When an O atom (neighbours Zn at 2.02 Å (which has 4 O), In at 2.15 Å (4 O), In at 2.27 Å (6 O), In at 2.32 Å (3 O); 4.35 Å from the defect) at an O vacancy holding one H (charge 0; as H on metal; the missing O was bonded to 3 In and 1 Zn; nearest metals Zn at 1.8 Å, In at 2.2 Å, In at 2.4 Å, In at 2.4 Å and Ga at 3.7 Å) in non-crystalline InGaZnO₄ is calculated with HSE06 on r2SCAN geometries (remark: a learned potential made the glass; it may ionize in a larger cell; this form is never the stable one in HSE06), the net s spin on the atom (in its PAW sphere) is 0.010 electrons and the net p spin on the atom (in its PAW sphere) is 0.043 electrons.